DFT results

CaGeB2O6 (R-3), Be_B center by r2SCAN with HSE06 band edges (remark: further charges may be stable) => transition level ε(0/-1) measured from the VBM 2.03 eV, transition level ε(0/-1) measured down from the CBM 4.67 eV
Nb4N5 (I4/m), dilute limit of S doping by r2SCAN meta-GGA (remark: it replaces N) => enthalpy of dissolution per solute atom at saturation 2.37 eV, ΔV on adding the solute 10.1 Å³ per solute atom
beta-trisilicon tetranitride, (C_Si + O_i) complex by r2SCAN meta-GGA (remark: C_Si–O_i(+2) can rearrange into a lower defect; C_Si–O_i can rearrange into a lower defect; the host may rearrange around C_Si–O_i(+2)) => binding energy of the complex for (C_Si-O_i)^+2 formed from C_Si^+1 + O_i^+1 (> 0 is attractive) 1.22 eV
alpha-dibismuth trimolybdenum dodecaoxide, Va_O center, atomic position 4e: 0.3, 0.03, 0.91 by r2SCAN with HSE06 band edges (remark: further charges may be stable) => luminescence band width at 300 K for capture of a hole by the defect with charge +1 0.64 eV
In4MgSc3(114) surface (I4/mmm), outermost layer In4MgSc3, subsurface In4MgSc3 by r2SCAN meta-GGA => E_surf 1.01 J/m2
ScSiSe3 (R-3), (0001) surface, ending in 3 Se over Si by r2SCAN+rVV10 => E_surf 0.14 J/m2
kyanite (Al2SiO5) (P-1), interstitial O, in the growth that favours it most by r2SCAN with HSE06 band edges => defect formation energy at mid-gap 4.09 eV
GaTeSe (63.6% Se) (P6_3/mmc), randomly mixed alloy by HSE06 hybrid DFT => calculated VBM–CBM gap 1.56 eV
In2Sr2O5 (C2/m), In_i center by DD-RSH-CAM (remark: further charges may be stable) => transition level ε(+3/+1) measured from the VBM 3.74 eV, transition level ε(+3/+1) measured down from the CBM 0.44 eV, transition level ε(+1/0) measured from the VBM 4.15 eV, transition level ε(+1/0) measured down from the CBM 0.02 eV
SnHg2Rb2Te4 (C2/m), Li_Hg center, at the allowed chemical potentials that minimize its formation energy by r2SCAN+rVV10 with HSE06 band edges (remark: further charges may be stable) => charge-state -1 formation energy (E_F at the VB maximum) 0.29 eV
rutile vanadium(IV) oxide(110) surface, outermost layer O, subsurface V2O2 by r2SCAN meta-GGA => E_surf 0.32 J/m2
ordered In0.25Al0.75N (Cm), interstitial Al diffusion, ion charge: 3, path: the easiest by HSE06 on a learned potential's paths => E_m 1.21 eV